compound	space group	method	net spin moment [μ_B/atom]
monoclinic Yb2OS2	No. 14	r2SCAN	0.4
AgMo3O6(PO4)2	P21/m	r²SCAN+U	0.1
monoclinic IrY2NaO6	No. 14	r2SCAN	0.0
tetragonal Zn3ScY2	No. 123	r2SCAN	0.0